DFT results

Ca2ZnPN (space group P4/mmm) / DFT-HSE06 / computed energy band gap: 0.00 eV
tetragonal BaHgCl2F (space group I4/mmm) / DFT-HSE06 / computed energy band gap: 2.25 eV
orthorhombic RbKPdP2 (space group Cmcm) / DFT-HSE06 / computed energy band gap: 1.72 eV
monoclinic GeSi3O8 (space group C2) / DD-r2SCANH with spin-orbit coupling / computed energy band gap: 9.73 eV